compound & symmetry & functional & ΔHf [eV per atom] \\
\hline
Be2CdHgTe4 & I-4 & GGA-PBEsol & -0.29 \\
Ca6Se3S2 & C2/m & r²SCAN & -2.12 \\
Mg3Sb2O8 & R-3m & OFR2 & -1.96 \\
Ti2VMoC4 & P2/m & GGA-PBEsol & -0.64 \\
LaAs2O4Br & P4/mmm & MACE-MPA-0 (machine-learned potential) & -1.73 \\
ordered MoGe0.5Si1.5 & Cm & GGA-PBEsol & -0.50 \\
HgCd3O4 & Pmmm & HSE & -0.79 \\
Pd3PtSn4 & Pm & GGA-PBEsol & -0.57 \\
MgSnTe & F-43m & PET-MAD-S 1.6 (machine-learned potential) & 0.18 \\
SbNbO4 & P2_1/c & SevenNet-l3i5+D3(BJ) (machine-learned potential) & -2.05 \\
Ru4As6BiP & Cm & PET-OMAD-S (machine-learned potential) & -0.33 \\
SrCu3Ag2 & Imm2 & HSE & 0.02 \\
Li2BiSbS4 & P2/m & GGA-PBEsol & -0.75 \\
InB3P2Sb2 & P-4m2 & r2SCAN+SOC & 0.16 \\
AlPdGa & P-6m2 & PET-OMat-S (machine-learned potential) & -0.34 \\
ordered InP0.2As0.8 & I-4m2 & SOGGA11 & -0.17 \\